DFT results

Within r2SCAN+rVV10, a surface N atom (bonded to 5 Ti, and to Ti of the adsorbate; level with the adsorbate-free surface's top heavy atom) beside the adsorbed product of the step TiCl3* → TiCl2* + Cl* (earlier: TiCl4 dissociates at its bond to Cl) on clean TiN(100) (coverage 0.86 per nm²) (remark: the product may have lower forms) is found to have a minimum N–Ti bond length of 2.05 Å, a maximum bond distance r_max(N–Ti) of 2.20 Å and a length of the N-Ti bond to the adsorbed species of 1.88 Å.